{"compound": "InGaZnO4 in a low-density amorphous state at 5.24 g/cm³", "system": "O atom (bonded to 1 In, 1 Ga and 1 Zn at 1.87 to 2.04 Å), defect-free, quenched sample 8", "method": "LAK on r²SCAN geometries", "remark": "such values missed their lab check; a learned potential made the glass", "NQCC C_Q for ¹⁷O [MHz]": 4.76}